First-principles data

HSE06 gives the magnesium selenide MgSe2 [C2/m] (remark: doubtful: it includes the strain energy of another functional's geometry) a formation energy from the elements of -0.8 eV/atom. DD-r²SCANH predicts that Ba3NF3 [P21/m] has a calculated width of the largest electronic gap close to EF of 3.372 eV and a calculated gap between the highest occupied and lowest unoccupied levels of 3.372 eV. r2SCAN predicts that Pb2HgS2I2 [C2/m] has a calculated band gap Eg of 2.4 eV. PBEsol+D3(BJ) predicts that the (110) surface of KO [Cmce] (7.2 Å film) has a calculated band gap Eg of 1.3 eV. HSE06 predicts that the Mo-Ru compound Mo8Ru [I4/mmm] (remark: doubtful: it includes the strain energy of another functional's geometry) has a formation energy from the elements of 0.1 eV/atom. r²SCAN+rVV10 gives OsTlOCl4 [C2/m] a cell parameter a of 11.85 Å, a b-axis lattice constant of 3.682 Å, a unit-cell parameter c of 7.299 Å, a calculated density of 6.091 g/cc, an average nearest-neighbour interatomic distance of 2.310 Å and a conventional unit-cell parameter β of 108.9 deg. HSE06 predicts that a Sr(Na) center in NaBC [P63/mmc] (with 4.17% strontium) has a calculated width of the largest electronic gap close to EF of 1.367 eV and a calculated gap between the highest occupied and lowest unoccupied levels of 0.000 eV. GW (G0W0@r²SCAN) gives a neutral O vacancy (site 3 of 4) in Mg3Cd3Zn2O8 [C2/m] (32-atom cell) a calculated width of the largest electronic gap close to EF of 1.913 eV and a calculated gap between the highest occupied and lowest unoccupied levels of 1.913 eV. HSE06 gives the (001) surface of Sr4Ag [I4/m] (8.1 Å film) an electron work function of 2.6 eV. HSE06 predicts that the (010) surface of MnFe2Ga [Immm] (10.0 Å film) has an electronic DOS in a window of about ±0.2 eV centered on the Fermi energy of 0.279 states/eV per atom, a spin polarisation near the Fermi level of -2.52 % and a maximum local spin moment of 4.278 Bohr magnetons. PBEsol predicts that a (100)-oriented surface of V-W compound V9W [P21/m] (film 14.0 angstroms in thickness) has an electron work function of 4.0 eV. r²SCAN+rVV10+SOC predicts that a (110)-oriented surface of Li-Pb compound Li8Pb3 [C2/m] (film 4.0 angstroms in thickness) has an electronic DOS in a window of about ±0.2 eV centered on the Fermi energy of 0.228 states/eV per atom.